DFT results

Sc₃AlO₆ in No. 146 (using the In₃AlO₆ cell parameters) was studied in PBE, where its calculated band-gap energy equals 4.16 eV. Within LDA, cubic strontium tin oxide in No. 221 is found to have an effective mass of electrons of 0.19 m0. HgBa₂CuO₄ in No. 123 (+3% (001) biaxial strain) was studied in MACE-MPA-0 (machine-learned potential), where its energy difference ΔE with respect to the unstrained lattice equals 14.39 meV/atom and its average of the two in-plane principal stresses (tension taken as positive) equals 3.843 GPa. VW in I41/amd was studied in PBEsol (remark: doubtful), where its N(E) within ~0.4 eV of EF equals 0.863 states/eV per atom.